Simulation summary

When NaBeH3 [P21] is calculated with HSE, the theoretical min. direct gap is 6.57 eV.